Calculated properties

Within HSE06, an Al₂BaTe₄(100) slab (No. 125) (4.2-Å-thick slab) is found to have an ionization energy of 5.76 eV.
platinum(II,IV) oxide (No. 223) was studied in SevenNet-l3i5 (machine-learned potential), where its volume equals 13.0 Å³ per atom.
The Seᵢ⁰ defect in AlV₄Se₈ (No. 216) (26-site supercell) was studied in HSE12s, where its net spin moment of the cell equals 14 μB and its largest spin moment on one atom equals 1.993 μB.
Within HSE06+D3(BJ), the V_{Hf}⁰ defect (8-fold site) in ordered HfS₀.₅Te₁.₅ (No. 12) (36-atom supercell, referenced to the pure elements) (remark: doubtful: it includes the strain energy of another functional's geometry) is found to have a formation energy of 6.04 eV.